Ge3O5 (P21/c) by DFT-r2SCAN -> ρ_calc 5.84 g/cm³, energy relative to competing phases 61 meV/atom, cohesive energy (E_coh) 4.87 eV/atom, DOS at EF 0.03 per eV per atom
Mo3Fe2C (P4132) by DFT-r2SCAN -> ρ_calc 8.89 g/cm³, energy relative to competing phases 126 meV/atom, cohesive energy (E_coh) 5.58 eV/atom, DOS at EF 0.83 per eV per atom
Zn3HfS5 (P-6m2) by r²SCAN+rVV10 -> ρ_calc 4.66 g/cm³, energy relative to competing phases 282 meV/atom, cohesive energy (E_coh) 3.98 eV/atom
BaNi3Se4 (Pc) by DFT-r2SCAN -> ρ_calc 6.13 g/cm³, energy relative to competing phases 44 meV/atom, cohesive energy (E_coh) 4.08 eV/atom, DOS at EF 0.16 per eV per atom